Simulation summary

[r2SCAN+rVV10] C12H17ClN2OS [P-1]: electron effective mass at 15° from the normal to the bc plane = 11 m₀, conduction-band effective mass at 10° from [01−1] = 18 m₀